Computed values

Formula; Space group; Theory; Result
La3Rh2Ir7; R-3m; DFT (r2SCAN); "5d orbital population per Ir atom (occupied states) 7.9; centroid of the occupied Ir 5d PDOS (EF = 0) -2.86 eV"
La3Ni2Al7; R-3m; DFT (r2SCAN); "3p orbital population per Al atom (occupied states) 2.2; centroid of the occupied Al 3p PDOS (EF = 0) -2.89 eV"
Nb2AuSn; I4/mmm; DFT (r2SCAN); "5p orbital population per Sn atom (occupied states) 2.9; centroid of the occupied Sn 5p PDOS (EF = 0) -3.99 eV"
monoclinic TiV₅C₃; C2/m; DFT (r2SCAN); "3d orbital population per Ti atom (occupied states) 2.9; centroid of the occupied Ti 3d PDOS (EF = 0) -2.47 eV; 3d orbital population per V atom (occupied states) 3.9; centroid of the occupied V 3d PDOS (EF = 0) -2.34 eV; 2p orbital population per C atom (occupied states) 3.4; centroid of the occupied C 2p PDOS (EF = 0) -4.42 eV"
orthorhombic AgInGa₆; Pmm2; DFT (r2SCAN); "4d orbital population per Ag atom (occupied states) 9.7; centroid of the occupied Ag 4d PDOS (EF = 0) -5.14 eV; 5s orbital population per In atom (occupied states) 1.1; centroid of the occupied In 5s PDOS (EF = 0) -5.04 eV; 5p orbital population per In atom (occupied states) 1.7; centroid of the occupied In 5p PDOS (EF = 0) -4.38 eV"
monoclinic TlLa(CO₃)₂; C2/c; DFT (r2SCAN); "4f orbital population per La atom (occupied states) 0.2; occupied La 4f band center relative to the valence band maximum -2.33 eV; 2p orbital population per C atom (occupied states) 1.4; occupied C 2p band center relative to the valence band maximum -5.87 eV; 2p orbital population per O atom (occupied states) 4.7; occupied O 2p band center relative to the valence band maximum -2.98 eV"
SmZnTl; P63/mmc; DFT (r2SCAN); "6p orbital population per Tl atom (occupied states) 2.9; centroid of the occupied Tl 6p PDOS (EF = 0) -2.00 eV"
monoclinic ScCu₂Au₈; C2/m; DFT (r2SCAN); "3d orbital population per Sc atom (occupied states) 1.9; centroid of the occupied Sc 3d PDOS (EF = 0) -3.04 eV; 3d orbital population per Cu atom (occupied states) 9.8; centroid of the occupied Cu 3d PDOS (EF = 0) -2.33 eV; 5d orbital population per Au atom (occupied states) 9.7; centroid of the occupied Au 5d PDOS (EF = 0) -4.68 eV"
orthorhombic WCoRuIr; Pmmm; DFT (r2SCAN); "5d orbital population per Ir atom (occupied states) 7.9; centroid of the occupied Ir 5d PDOS (EF = 0) -3.88 eV"
monoclinic Pd₂In; C2/m; DFT (r2SCAN); "4d orbital population per Pd atom (occupied states) 9.4; centroid of the occupied Pd 4d PDOS (EF = 0) -2.89 eV; 5s orbital population per In atom (occupied states) 1.1; centroid of the occupied In 5s PDOS (EF = 0) -6.23 eV; 5p orbital population per In atom (occupied states) 1.9; centroid of the occupied In 5p PDOS (EF = 0) -3.77 eV"
hexagonal Ba₃Sr₃In₂Ga; P6̄2m; DFT (r2SCAN); "4s orbital population per Ga atom (occupied states) 1.7; centroid of the occupied Ga 4s PDOS (EF = 0) -5.48 eV; 4p orbital population per Ga atom (occupied states) 3.4; centroid of the occupied Ga 4p PDOS (EF = 0) -0.90 eV"
C16H8Br2F4N2; P-1; r2SCAN+rVV10; "2p orbital population per C atom (occupied states) 2.6; occupied C 2p band center relative to the valence band maximum -5.01 eV; 1s orbital population per H atom (occupied states) 0.7; occupied H 1s band center relative to the valence band maximum -5.68 eV; 2p orbital population per N atom (occupied states) 3.6; occupied N 2p band center relative to the valence band maximum -3.21 eV"
hexagonal Zn₄InGaO₇; P6₃/mmc; DFT (r2SCAN); "4s orbital population per Ga atom (occupied states) 0.5; occupied Ga 4s band center relative to the valence band maximum -6.69 eV; 4p orbital population per Ga atom (occupied states) 0.7; occupied Ga 4p band center relative to the valence band maximum -4.64 eV; 2p orbital population per O atom (occupied states) 5.2; occupied O 2p band center relative to the valence band maximum -2.88 eV"
tetragonal Sc₂CrRh₅B₂; P4/mbm; DFT (r2SCAN); "2p orbital population per B atom (occupied states) 2.5; centroid of the occupied B 2p PDOS (EF = 0) -4.52 eV"
orthorhombic V₃Ru₄Ga; Pmmm; DFT (r2SCAN); "3d orbital population per V atom (occupied states) 3.7; centroid of the occupied V 3d PDOS (EF = 0) -2.87 eV; 4d orbital population per Ru atom (occupied states) 7.3; centroid of the occupied Ru 4d PDOS (EF = 0) -3.41 eV; 4s orbital population per Ga atom (occupied states) 1.0; centroid of the occupied Ga 4s PDOS (EF = 0) -8.05 eV"
triclinic Li₂La₃CmSb₂O₁₂; P1; DFT (r2SCAN); "2p orbital population per O atom (occupied states) 4.9; occupied O 2p band center relative to the valence band maximum -2.10 eV"
cubic TaIrCuAl; F4̄3m; DFT (r2SCAN); "3p orbital population per Al atom (occupied states) 2.6; occupied Al 3p band center relative to the valence band maximum -3.96 eV"
orthorhombic CsRb₂CaCl₅; Immm; r2SCAN+rVV10; "5p orbital population per Cs atom (occupied states) 6.0; occupied Cs 5p band center relative to the valence band maximum -6.23 eV; 4p orbital population per Rb atom (occupied states) 6.0; occupied Rb 4p band center relative to the valence band maximum -8.57 eV; 3p orbital population per Cl atom (occupied states) 5.8; occupied Cl 3p band center relative to the valence band maximum -0.89 eV"
monoclinic Sc₆CO₃N₂; C2/m; DFT (r2SCAN); "2p orbital population per N atom (occupied states) 4.2; centroid of the occupied N 2p PDOS (EF = 0) -4.47 eV"
monoclinic SrIn₃Bi₂; C2/m; r2SCAN+rVV10; "5s orbital population per In atom (occupied states) 1.4; centroid of the occupied In 5s PDOS (EF = 0) -4.99 eV; 5p orbital population per In atom (occupied states) 1.8; 6s orbital population per Bi atom (occupied states) 1.7; centroid of the occupied Bi 6s PDOS (EF = 0) -10.92 eV; 6p orbital population per Bi atom (occupied states) 3.6"
monoclinic KDySiSe₄; P2₁; r2SCAN+rVV10; "3p orbital population per K atom (occupied states) 6.0; occupied K 3p band center relative to the valence band maximum -13.25 eV; 5d orbital population per Dy atom (occupied states) 1.8; 3p orbital population per Si atom (occupied states) 2.3; 4p orbital population per Se atom (occupied states) 4.7; occupied Se 4p band center relative to the valence band maximum -1.90 eV"
trigonal Nb₃Mn₈Ru; P3m1; DFT (r2SCAN); "4d orbital population per Nb atom (occupied states) 4.4; centroid of the occupied Nb 4d PDOS (EF = 0) -2.09 eV; 3d orbital population per Mn atom (occupied states) 5.7; centroid of the occupied Mn 3d PDOS (EF = 0) -2.96 eV; 4d orbital population per Ru atom (occupied states) 7.4; centroid of the occupied Ru 4d PDOS (EF = 0) -2.35 eV"
LiLaHf2N4; Cmcm; DFT (r2SCAN); "2p orbital population per N atom (occupied states) 4.2; occupied N 2p band center relative to the valence band maximum -2.37 eV"
trigonal La₁₄Ru₃Pt₆; P3m1; DFT (r2SCAN); "5d orbital population per La atom (occupied states) 2.1; centroid of the occupied La 5d PDOS (EF = 0) -2.05 eV; 4f orbital population per La atom (occupied states) 0.2; centroid of the occupied La 4f PDOS (EF = 0) -2.12 eV; 4d orbital population per Ru atom (occupied states) 7.4; centroid of the occupied Ru 4d PDOS (EF = 0) -2.07 eV"
orthorhombic La₂Cu₃Ge; Fmmm; DFT (r2SCAN); "5d orbital population per La atom (occupied states) 2.2; centroid of the occupied La 5d PDOS (EF = 0) -2.21 eV; 4f orbital population per La atom (occupied states) 0.2; centroid of the occupied La 4f PDOS (EF = 0) -1.70 eV; 3d orbital population per Cu atom (occupied states) 9.7; centroid of the occupied Cu 3d PDOS (EF = 0) -3.11 eV"
tetragonal MoCr₅Ge₂; P4̄m2; DFT (r2SCAN); "4p orbital population per Ge atom (occupied states) 3.0; centroid of the occupied Ge 4p PDOS (EF = 0) -4.48 eV"
triclinic SrOsF₆; P1̄; DFT (r2SCAN); "5d orbital population per Os atom (occupied states) 5.4; occupied Os 5d band center relative to the valence band maximum -3.89 eV; 2p orbital population per F atom (occupied states) 5.6; occupied F 2p band center relative to the valence band maximum -5.60 eV"
tetragonal Ti₂NiPtCu₂Al₂; P4̄m2; DFT (r2SCAN); "3d orbital population per Cu atom (occupied states) 9.7; centroid of the occupied Cu 3d PDOS (EF = 0) -3.52 eV; 3p orbital population per Al atom (occupied states) 2.8; centroid of the occupied Al 3p PDOS (EF = 0) -3.56 eV"
trigonal AcPtGeO₆; P312; DFT (r2SCAN); "4s orbital population per Ge atom (occupied states) 0.6; centroid of the occupied Ge 4s PDOS (EF = 0) -7.52 eV; 4p orbital population per Ge atom (occupied states) 0.9; centroid of the occupied Ge 4p PDOS (EF = 0) -4.90 eV; 2p orbital population per O atom (occupied states) 4.8; centroid of the occupied O 2p PDOS (EF = 0) -3.13 eV"
monoclinic Ca₂(Cl₂)(SO₄)₂; C2/m; DFT (r2SCAN); "3p orbital population per S atom (occupied states) 1.2; occupied S 3p band center relative to the valence band maximum -6.05 eV; 3p orbital population per Cl atom (occupied states) 4.8; occupied Cl 3p band center relative to the valence band maximum -2.69 eV; 2p orbital population per O atom (occupied states) 5.0; occupied O 2p band center relative to the valence band maximum -2.71 eV"
tetragonal Ba₂ScO₃F; P4/nmm; DFT (r2SCAN); "2p orbital population per F atom (occupied states) 5.8; occupied F 2p band center relative to the valence band maximum -3.95 eV"
tetragonal Y₃Ni₂Ru; P4/mmm; DFT (r2SCAN); "4d orbital population per Y atom (occupied states) 2.2; centroid of the occupied Y 4d PDOS (EF = 0) -2.12 eV; 3d orbital population per Ni atom (occupied states) 8.9; centroid of the occupied Ni 3d PDOS (EF = 0) -1.74 eV; 4d orbital population per Ru atom (occupied states) 7.5; centroid of the occupied Ru 4d PDOS (EF = 0) -1.76 eV"